Task: estimate the PBEsol+DMFT result for Ti3S3Se2Te (P3m1) (on the lattice of Mo3S3Se2Te).
Answer: maximum long-time d-shell magnetic moment in the paramagnetic phase 0.260 μ_B, largest unscreened (instantaneous) d-shell local moment 1.571 μ_B and ratio of the quasiparticle effective mass to the band mass 1.136

Q: What does HLE17 give for rhombohedral Au3NO3Se (R3c, No. 161)?
A: The reciprocal of the direction-averaged inverse hole effective mass is 1.315 m_e.

Task: estimate the GGA-PBEsol result for V2MoO8 (Cmm2) (+0.75% uniaxial strain along [100]).
Answer: reciprocal of the direction-averaged inverse hole effective mass 1.934 m_e, total energy per atom referenced to zero strain 0.494 meV/atom and uniaxial stress σ (positive in tension) 1.680 GPa

Task: estimate the optPBE-vdW result for orthorhombic Cr2TaNbC4 (Imma, No. 74) (Imma ordered phase, 46% dissimilar pairs).
Answer: total magnetic moment per atom 0.40 μ_B/atom

Task: estimate the r²SCAN result for orthorhombic Mg3GaSn4 (Pmmm, No. 47) (+0.5% (001) biaxial strain).
Answer: a-axis length 4.332 Å, unit cell dimension b 4.525 Å, lattice parameter c 9.522 Å, crystallographic density Dx 5.493 g cm⁻³, ⟨dNN⟩ 3.133 Å and shortest Ga–neighbor distance in the first coordination shell 3.132 Å

Q: What does MS2 give for hexagonal HgCoS2 (P6_3/mmc, No. 194)?
A: The density of states N(E) averaged over approximately EF ± 0.2 eV is 0.562 states/eV per atom.

Task: estimate the HSE12 result for orthorhombic BaFePtP2 (F222, No. 22) (uniaxial strain ε = -1.5% along [110]).
Answer: total magnetic moment per atom 0.00 μ_B/atom

Task: estimate the LDA+U result for orthorhombic CaCrF5 (Immm, No. 71).
Answer: maximum local spin moment 2.772 μ_B

Q: What does r²SCAN give for cubic Ba2MnTaO6 (Fm-3m, No. 225) (in the Ba2YbTaO6 lattice)?
A: The density of states N(E) averaged over approximately EF ± 0.2 eV is 0.168 states/eV per atom, the DOS spin polarization near EF is 100 % and the maximum local spin moment is 3.936 μ_B.

Q: What does r²SCAN give for cubic ScIrCoSi (F-43m, No. 216)?
A: The density of states N(E) averaged over approximately EF ± 0.2 eV is 0.264 states/eV per atom, the mean carrier speed at the Fermi energy is 5.301 10⁵ m/s, the DOS spin polarization near EF is 93.91 %, the Hill-averaged shear modulus GH is 77.50 GPa, the Young's modulus (Voigt–Reuss–Hill average) is 204.9 GPa and the C11 is 282.3 GPa.

Q: What does rev-vdW-DF2 give for ZrPtSe3Te (Cm)?
A: The volume per atom is 25.2 Å³/atom.

Q: What does MACE-MPA-0 (machine-learned potential) give for orthorhombic Be2C3 (Pnnm, No. 58) (remark: doubtful: it relaxed to a cell whose proportions differ from the given one's by over 8%)?
A: The E_form is 0.36 eV atom⁻¹.